Simulation summary

According to DFT (r2SCAN), Al4Pd5Y [#123] (uniaxially strained by -1.5% along [100]) (remark: doubtful: the k-mesh, or the interpolation on it, may be too coarse) has a strain energy Es of 1.433 meV/atom and an applied uniaxial stress (σ > 0 for tension) of -1.989 GPa.
According to TASK, C8H7BrS2 [#2] (remark: doubtful) has a reciprocal of the direction-averaged inverse hole effective mass of 2.702 m_e.